DFT results

crystal  space group  case  theory  remark  effective activation energy at 300 °C of diffusion by the Al interstitial, formation plus migration [eV]
scandium trialuminide  Pm3̄m  off-stoichiometric, +0.2 at.% Sc  r²SCAN + dilute-defect thermodynamics  this method missed its lab check on diffusion in compounds; no saddle was resolved above the path's highest minimum; the saddle point is unconfirmed  3.61